orthorhombic CaGe2O5 was studied in DD-RSH-CAM with spin-orbit coupling, where its theoretical difference between the lowest direct and fundamental band gaps (E_dir − E_g) in DD-RSH-CAM equals 0.02 eV.

TlYS2 [R-3m, no. 166] was studied in DD-RSH-CAM with spin-orbit coupling, where its theoretical difference between the lowest direct and fundamental band gaps (E_dir − E_g) in DD-RSH-CAM equals 1.19 eV.

Within DD-RSH-CAM with spin-orbit coupling, La4O4SeS2 [Amm2, no. 38] is found to have a theoretical difference between the lowest direct and fundamental band gaps (E_dir − E_g) in DD-RSH-CAM of 0.00 eV.

Within DD-RSH-CAM with spin-orbit coupling, Ca2Y2Al4O11 [Cm, no. 8] is found to have a theoretical difference between the lowest direct and fundamental band gaps (E_dir − E_g) in DD-RSH-CAM of 0.00 eV.